At the r2SCAN meta-GGA level, the (011̄) Ge₄P₁₅SbSi₄Zn₈ surface (P1) (remark: may be polar) shows a surface energy of 1.0 J m⁻².
At the r2SCAN meta-GGA level, the (0001) surface of Pr2Co15Al2 (R-3m) shows a surface energy of 2.0 J m⁻².